{"formula": "W (110), bare", "case": "reaction MoCl5 → MoCl4* + Cl* at a full inhibitor layer of 1-octanethiol (bound by OctSH → C8H17S* + ½ H2; 6.1 per nm²), 1.48 nm² supercell, gas pressure 10 Pa", "xc": "transition-state theory on rev-vdW-DF2//r2SCAN+rVV10", "remark": "not checked against measurements; from a constrained structure, not a true saddle; the adsorbed precursor is ionized, so this holds only at about one per cell; the top may be a constrained point on the way into the layer; with estimated vibrations", "log10 of the rate constant of the reaction from the adsorbed state in s⁻¹ (400 °C)": -28.1}
{"formula": "amorphous HfO2 with 6.7 OH per nm²", "case": "reaction O-[C3H9Si]* + ZrCl4 → O-ZrCl3* + [C3H9Si]Cl at a full inhibitor layer of (dimethylamino)trimethylsilane (bound by SiMe3(NMe2) + H* → SiC3H9* + C2H7N; 2.5 per nm²), 1.19 nm² cell, gas at 10 Pa", "xc": "transition-state theory on r2SCAN+rVV10", "remark": "not checked against measurements; one patch of a glass that a learned potential made; with estimated vibrations", "log10 of the net rate per site in s⁻¹, ignoring competing reactions (150 °C)": -2.4, "log10 of the net rate per site in s⁻¹, ignoring competing reactions (250 °C)": -2.1, "log10 of the net rate per site in s⁻¹, ignoring competing reactions (350 °C)": -2.0}
{"formula": "bare Cu(111)", "case": "reaction Al(iBu)3 → C12H26Al* + H* (by C-H scission; Al(iBu)3 = triisobutylaluminium) at a full inhibitor layer of aniline (bound by aniline → C6H6N* + ½ H2; 5.4 per nm²), 1.48 nm² cell", "xc": "optB88-vdW//r2SCAN+rVV10", "remark": "not checked against measurements; a surface atom is drawn up, over an unknown barrier; an unconfirmed saddle", "transition-state energy (relative to the separated reactants) [eV]": 1.09, "activation barrier (from the adsorbed state) [eV]": 2.03, "shift of the transition-state energy by the inhibitor (inhibited less uninhibited surface, each at its best site) [eV]": 1.70}
{"formula": "H/O/TiN(111) with a full O layer on the next-layer N sites and an H:O ratio of 1:3, H sitting on O", "case": "reaction O-H* + Hf(MeCp)2Me(OMe) → O-Hf(MeCp)2(OMe)* + CH4 (Hf(MeCp)2Me(OMe) = methoxo(methyl)bis(methylcyclopentadienyl)hafnium), 1.62 nm² supercell, gas pressure 10 Pa", "xc": "transition-state theory on r2SCAN+rVV10", "remark": "this method missed its lab check on sticking probabilities; a lower path may exist", "Arrhenius activation energy of the reaction from the adsorbed state (250 °C) [eV]": 0.95, "log10 of the prefactor of the reaction from the adsorbed state in s⁻¹ (250 °C)": 12.4, "log10 of the rate constant of the reaction from the adsorbed state in s⁻¹ (250 °C)": 3.3, "log10 of the reverse rate constant in s⁻¹ (250 °C)": -5.0, "log10 of the reaction probability per collision (250 °C)": -5.0}
{"formula": "amorphous SiO2 with 4.1 OH per nm²", "case": "(cyclopentadienyl)tris(dimethylamido)hafnium adsorbed on a full inhibitor layer of octylphosphonic acid (bound by OctPO3H2 + OH* → PC8H18O3* + H2O; 4.1 per nm²), 1.45 nm² cell, gas at 10 Pa", "xc": "transition-state theory on r2SCAN+rVV10", "remark": "not checked against measurements; one patch of a glass that a learned potential made; the slab has a lower form; with estimated vibrations", "log10 of the equilibrium fractional coverage by the intact molecule, ignoring reactions (250 °C)": -9.5}
{"formula": "Ru (10-10), bare", "case": "reaction Hf(NMe2)4 → Hf(NMe2)3* + NMe2* (Hf(NMe2)4 = tetrakis(dimethylamido)hafnium) at a full inhibitor layer of (dimethylamino)trimethylsilane (bound by SiMe3(NMe2) → SiC5H14N* + ½ H2; 2.2 per nm²), 0.92 nm² supercell, gas pressure 10 Pa", "xc": "transition-state theory on rev-vdW-DF2//r2SCAN+rVV10", "remark": "not checked against measurements; an unconfirmed saddle; crowded by its periodic images; its electronic state is in doubt; r2SCAN+rVV10's magnetism here may be an artefact; the inhibitors move aside, over an unknown barrier; with estimated vibrations", "log10 of the rate constant of the reaction from the adsorbed state in s⁻¹ (250 °C)": -13.0}
{"formula": "W native oxide, modeled as a-WO₃ with 4.1 OH/nm²", "case": "reaction Mo(PhEt)2 → Mo(PhEt)* + PhEt (Mo(PhEt)2 = bis(ethylbenzene)molybdenum), 1.46 nm² periodic slab model", "xc": "r2SCAN+rVV10", "remark": "this method missed its lab check on barriers; a lower path may exist; from a constrained structure, not a true saddle; its electronic state is in doubt; one patch of a glass that a learned potential made", "transition-state energy (relative to the separated reactants) [eV]": -0.69}